gaseous Co(MeCp)(chd)⁺, doublet, cation of: (1,3-cyclohexadiene)(methylcyclopentadienyl)cobalt by ωB97X-D3(BJ) => shortest Co-C distance (center to ligand) 2.033 Å, longest Co-C distance (center to ligand) 2.127 Å, MeCp-Co-chd angle 164 degrees